Computed values

compound  case  functional  electronic permittivity by independent particles  measured
zircon (ZrSiO4)  gap: HSE06, wavelength: 193, thickness: 500  r2SCAN with independent particles and HSE06's gap  3.57  electronic permittivity = 3.84 (zircon, at optical frequencies, approximate)